{"compound": "HfZrO4", "space_group": "Cmmm", "system": "Y on Zr's site", "method": "hybrid DFT (HSE06)", "remark": "a lower state may be missing; a further charge may be stable; not checked against measurements", "highest stable charge state [e]": 1, "lowest thermodynamically stable charge state [e]": -1}
{"compound": "bixbyite In2O3", "space_group": "Ia-3", "system": "Pd-for-In substitution (PdIn), Wyckoff 8a site, 6-fold coordinated by O, mean neighbour distance 2.18 Å", "method": "r2SCAN with HSE06 band edges", "remark": "a further charge may be stable", "highest stable charge state [e]": 1, "lowest thermodynamically stable charge state [e]": 0.00}
{"compound": "monoclinic HfO2", "space_group": "P21/c", "system": "Ti-for-Hf substitution (TiHf)", "method": "r2SCAN with HSE06 band edges", "remark": "a further charge may be stable; this method missed its lab check", "highest stable charge state [e]": 0.00, "lowest thermodynamically stable charge state [e]": -2}
{"compound": "wurtzite CdS", "system": "Sb-for-S substitution (SbS)", "method": "DD-RSH-CAM", "remark": "a further charge may be stable; this method missed its lab check", "highest stable charge state [e]": 3, "lowest thermodynamically stable charge state [e]": -1}
{"compound": "GaP", "system": "H-for-P substitution (HP)", "method": "DD-RSH-CAM", "highest stable charge state [e]": 2, "lowest thermodynamically stable charge state [e]": -2}
{"compound": "GaN", "system": "P interstitial (P_i)", "method": "hybrid DFT (HSE06)", "remark": "a lower state may be missing; the guest may have taken a host atom's site; this method missed its lab check", "highest stable charge state [e]": 5}
{"compound": "anatase TiO2", "system": "B interstitial (B_i)", "method": "hybrid DFT (HSE06)", "remark": "a lower state may be missing; this method missed its lab check", "highest stable charge state [e]": 3, "lowest thermodynamically stable charge state [e]": 0.00}
{"compound": "CuAu-ordered GaAlAs2", "system": "Ta interstitial (Ta_i), alloy with ordered site occupancies", "method": "r2SCAN with HSE06 band edges", "remark": "a lower state may be missing", "highest stable charge state [e]": 2}
{"compound": "sinoite (Si2ON2)", "system": "P-for-N substitution (PN)", "method": "DD-RSH-CAM", "remark": "the carriers may be the host's own; a charge may not be stable; a further charge may be stable", "highest stable charge state [e]": 2}
{"compound": "h-BN", "system": "O interstitial (O_i)", "method": "r2SCAN+rVV10 with HSE06 band edges", "remark": "a further charge may be stable; a lower state may be missing", "highest stable charge state [e]": 0.00, "lowest thermodynamically stable charge state [e]": -2}
{"compound": "Ge", "system": "Co substitutional (CoGe)", "method": "r2SCAN with HSE06 band edges", "remark": "a further charge may be stable; this method missed its lab check", "highest stable charge state [e]": 0.00, "lowest thermodynamically stable charge state [e]": -1}
{"compound": "ZnTe", "space_group": "F-43m", "system": "Sn on Te's site", "method": "DD-RSH-CAM", "remark": "a charge may not be stable", "highest stable charge state [e]": 2}
{"compound": "α-SnO", "space_group": "P4/nmm", "system": "H-for-O substitution (HO)", "method": "hybrid DFT (HSE06)", "remark": "a further charge may be stable; this method missed its lab check", "highest stable charge state [e]": 1, "lowest thermodynamically stable charge state [e]": 0.00}
{"compound": "2H-WS2", "system": "Li interstitial (Li_i)", "method": "r2SCAN+rVV10 with HSE06 band edges", "remark": "a lower state may be missing", "highest stable charge state [e]": 1, "lowest thermodynamically stable charge state [e]": 0.00}
{"compound": "corundum-type Ga2O3", "system": "H interstitial (H_i)", "method": "hybrid DFT (HSE06)", "highest stable charge state [e]": 1, "lowest thermodynamically stable charge state [e]": 0.00}
{"compound": "anosovite-type Ta3N5", "system": "Al interstitial (Al_i)", "method": "hybrid DFT (HSE06)", "remark": "a further charge may be stable; a lower state may be missing; this method missed its lab check", "highest stable charge state [e]": 3, "lowest thermodynamically stable charge state [e]": 0.00}
{"compound": "3C-SiC", "space_group": "F-43m", "system": "Ga-for-C substitution (GaC)", "method": "DD-RSH-CAM", "remark": "a charge may not be stable; this method missed its lab check", "highest stable charge state [e]": 3}
{"compound": "WO3", "space_group": "P21/c", "system": "H on O's site, on the 4e site with 2 W neighbours at a mean 1.91 Å", "method": "DD-RSH-CAM", "remark": "a lower state may be missing; a further charge may be stable; this method missed its lab check", "highest stable charge state [e]": 1, "lowest thermodynamically stable charge state [e]": 0.00}
{"compound": "B4C", "space_group": "Cm", "system": "Mo interstitial (Mo_i)", "method": "DD-RSH-CAM", "remark": "a lower state may be missing; this method missed its lab check", "highest stable charge state [e]": 2}
{"compound": "normal spinel MgAl2O4", "system": "Na interstitial (Na_i)", "method": "r2SCAN with HSE06 band edges", "remark": "a lower state may be missing", "highest stable charge state [e]": 1, "lowest thermodynamically stable charge state [e]": 0.00}
{"compound": "rutile GeO2", "space_group": "P42/mnm", "system": "C interstitial (C_i)", "method": "r2SCAN with HSE06 band edges", "remark": "a further charge may be stable; a lower state may be missing", "highest stable charge state [e]": 4, "lowest thermodynamically stable charge state [e]": 0.00}
{"compound": "rutile SnO2", "space_group": "P42/mnm", "system": "vanadium (V, which isn't a vacancy) on Sn's site", "method": "hybrid DFT (HSE06)", "remark": "this method missed its lab check", "highest stable charge state [e]": 1, "lowest thermodynamically stable charge state [e]": -1}
{"compound": "B-Ta2O5", "system": "Au interstitial (Au_i)", "method": "r2SCAN with HSE06 band edges", "remark": "a further charge may be stable; a lower state may be missing", "highest stable charge state [e]": 5, "lowest thermodynamically stable charge state [e]": 1}
{"compound": "α-quartz SiO2", "space_group": "P3221", "system": "S on O's site", "method": "hybrid DFT (HSE06)", "highest stable charge state [e]": 1}
{"compound": "MgO", "system": "Br-for-O substitution (BrO)", "method": "DD-RSH-CAM", "remark": "a further charge may be stable; this method missed its lab check", "highest stable charge state [e]": 1, "lowest thermodynamically stable charge state [e]": 0.00}
{"compound": "InP", "system": "K-for-In substitution (KIn)", "method": "r2SCAN+rVV10 with HSE06 band edges", "remark": "a further charge may be stable", "highest stable charge state [e]": 0.00, "lowest thermodynamically stable charge state [e]": -2}
{"compound": "Si", "system": "As substitutional (AsSi)", "method": "r2SCAN with HSE06 band edges", "remark": "a further charge may be stable; this method missed its lab check", "highest stable charge state [e]": 1, "lowest thermodynamically stable charge state [e]": 0.00}
{"compound": "GaAl7N8", "space_group": "Cm", "system": "Mg-for-Ga substitution (MgGa), alloy with ordered site occupancies", "method": "r2SCAN with HSE06 band edges", "remark": "a further charge may be stable; this method missed its lab check", "highest stable charge state [e]": 0.00, "lowest thermodynamically stable charge state [e]": -1}
{"compound": "In4AsP3", "space_group": "P-43m", "system": "C interstitial (C_i), alloy with ordered site occupancies", "method": "hybrid DFT (HSE06)", "remark": "a charge may not be stable; a lower state may be missing; this method missed its lab check", "highest stable charge state [e]": 2}
{"compound": "orthorhombic PbZrO3", "system": "P-for-Zr substitution (PZr)", "method": "r2SCAN with HSE06 band edges", "remark": "this method missed its lab check", "highest stable charge state [e]": 1, "lowest thermodynamically stable charge state [e]": -1}
{"compound": "tetragonal BaTiO3", "system": "Cl-for-O substitution (ClO), lattice site of multiplicity 1 and Wyckoff letter b, bonded to 2 Ti, bond lengths averaging 2.05 Å", "method": "r2SCAN with HSE06 band edges", "remark": "the perfect host is probably unstable at 0 K; a further charge may be stable; this method missed its lab check", "highest stable charge state [e]": 1, "lowest thermodynamically stable charge state [e]": 0.00}
{"compound": "wurtzite InN", "space_group": "P63mc", "system": "Hf on In's site", "method": "hybrid DFT (HSE06)", "remark": "a further charge may be stable; this method missed its lab check", "highest stable charge state [e]": 1, "lowest thermodynamically stable charge state [e]": 0.00}